Computed values

compound; space group; case; theory; remark; result
RuIr; P4/mmm, no. 123; (110) face, 7.7 Å thick film; LDA; -; work function Φ 5.35 eV
Be2Cd2HgTe5; Cm, no. 8; Cl_Te (next to 1 Cd and 3 Hg), 1 of 15 replaced; LDA; -; "computed widest band gap in the vicinity of the Fermi level 0.690 eV; computed HOMO-LUMO energy gap ΔE_HL 0.000 eV"
MgCdZn2S4; R3m; -; PET-OMAD-S (machine-learned potential); without LO-TO splitting; top zone-centre optical mode 382 cm^-1
InAlP2; P-4m2; neutral Cu interstitial, 32-atom cell, from the pure elements; r²SCAN+rVV10; -; defect formation energy 2.06 eV
ordered In0.5Al0.5YN2; P3m1, no. 156; (11-20) face, 5.4 Å thick film; HSE06@PBE; -; E_vac − E_CBM 2.68 eV
marcasite-type nickel diarsenide; -; (100) face, 9.3 Å thick film; PBEsol; -; work function Φ 4.78 eV
ordered AlSe0.5S0.5; R3m, no. 160; isolated sheet, 3 ML; LDA; doubtful; E_vac − E_CBM 4.46 eV
ordered In0.5Ga0.5S0.5Se0.5; R3m, no. 160; isolated sheet, 1-layer-thick film; r²SCAN+D4; doubtful; E_vac − E_VBM 6.10 eV
AgTaO3; R-3c; (11-20) surface, 11.0 Å film; optB86b-vdW; doubtful: it includes the strain energy of another functional's geometry; E_surf 1.09 J m⁻²
SrCaO2; R-3m; N substituting for O, 1 in 14; PBE; doubtful: it includes the strain energy of another functional's geometry; substitution energy 5.42 eV
TiSnTe4; Imma; -; PET-OMAD-S (machine-learned potential); -; "Voigt–Reuss–Hill shear modulus 9.24 GPa; Young's modulus (Voigt–Reuss–Hill average) 24.89 GPa"
CuAu-ordered GaAs0.5Sb0.5; -; neutral Ga_Sb, 32-atom supercell at +2.4% (001) epitaxial strain; r²SCAN0; doubtful; "total magnetic moment per cell 0.247 μB; largest local spin magnetic moment μ_spin 0.033 μB"
LaYGeI2; P2/m, no. 10; -; r²SCAN+rVV10; -; bulk modulus B 26 GPa
LiPt2; Fd-3m, no. 227; Mg_Li, 1 of 8 replaced; PBE; -; DOS near E_F (about ±0.4 eV) 0.365 states/eV per atom
Pt2GeSi; Pmn21; -; PBE; -; DOS near E_F (about ±0.4 eV) 0.248 states/eV per atom
LiAuF6; R-3; (10-10) surface, 5.8 Å film; HSE06@PBE; -; computed band gap 2.88 eV
In2AlAs3; P3m1, no. 156; neutral In_As (next to 1 Al and 3 In), 24-atom supercell; PBE; -; "average nearest-neighbor outward relaxation at the defect site 0.129 Å; maximum host-atom displacement 0.259 Å"
In4GaAs2Sb3; R3m; (11-20) surface, 9.0 Å film; PBE; -; E_surf 0.30 J m⁻²
ordered In0.5Al0.5Sb; R3m, no. 160; (11-20) face, 6.7 Å thick film; MS2; doubtful: it includes the strain energy of another functional's geometry; E_surf 0.58 J m⁻²
Lu (lutecium); P63/mmc, no. 194; (0001) face, 13.4 Å thick film; PET-MAD-S 1.6 (machine-learned potential); -; E_surf 1.24 J m⁻²
Nb3B2; P4/mbm, no. 127; O_B, 1 of 12 replaced; r2SCAN; -; "lattice parameter along the a axis 6.213 Å; unit-cell parameter c 3.299 Å; ⟨d_NN⟩ at the dopant site 2.148 Å; relative change in volume per atom 0.474 %"
B2 HfRu; Pm-3m, no. 221; (110) face, 9.1 Å thick film; PBEsol; -; work function Φ 4.49 eV
In2GaSn3; I-4m2, no. 119; -; PBE; doubtful: the cell is unstable against strain in DFT; "elastic stiffness coefficient c11 -54.39 GPa; elastic stiffness coefficient c12 160.0 GPa; elastic stiffness coefficient c13 25.86 GPa; elastic stiffness coefficient c33 66.79 GPa; elastic stiffness coefficient c44 -10.70 GPa"
chalcopyrite magnesium silicon nitride; I-42d, no. 122; neutral Mg_Si, pure-element reservoirs, 32-atom supercell; r2SCAN; doubtful: it includes the strain energy of another functional's geometry; defect formation energy 6.10 eV